DFT results

With r2SCAN meta-GGA, we obtain for PdOsEr₂ (Fm-3m) a volume of 19 Å³ per atom.
With HSE06 hybrid DFT, we obtain for Ra₄Sr₃O₁₂ (C2/c) a volume of 17 Å³ per atom.
Calculations on TiHf₃C₄ (R-3m) with r2SCAN meta-GGA yield a volume of 12 Å³ per atom.
Calculations on Ba2PdGe (P21/m) with DFT (PBEsol) yield a volume of 31 Å³ per atom.